Crystal  Case  Theory  Remark  Result
gaseous Te(OMe)  name: methoxotellurium  r2SCAN-D4//ωB97X-D3(BJ)  not checked against measurements  vertical ionization energy 8.33 eV; first adiabatic ionization energy 8.24 eV; electron affinity (vertical) 1.63 eV; adiabatic electron affinity EA_ad 1.81 eV; vertical detachment energy of the anion 1.84 eV
clean NiSi(010) (Pnma setting, b the shortest axis)  surface Si atom (bonded to 4 Ni and Si, and to O of the adsorbate; 0.1 Å above the adsorbate-free surface's top heavy atom) beside intact adsorbed acetic acid, adsorption density 0.89 nm⁻²  r2SCAN on r2SCAN+rVV10 geometries  the thin slab distorts; the surface is metastable, as it has a lower form; at best metastable, as a reacted form is lower  Q_Bader of Si (ground state) 1.04 e; Q_Bader of Si (final state, incl. core-hole charge) 0.37 e